DFT results

With r2SCAN+rVV10 shifted to the HSE06 gap, we obtain for C4H10CaN2O5 (P-1) a 589 nm refractive index along an indicatrix axis inclined at 51° to b of 1.57, a refractive index n for 589 nm light polarised almost normal to the a–b plane of 1.62 and an index of refraction at 33° to the a-axis for a wavelength of 589 nm of 1.68.
Calculations on Rb2Bi2Se3O9F2 (Cm) with r2SCAN shifted to the HSE06 gap yield an index of refraction at 37° to the a-axis for a wavelength of 589 nm of 1.89, an index of refraction at 589 nm for light polarized 40° from the c-axis of 1.96 and a n (E ∥ b, λ = 589 nm) of 1.99.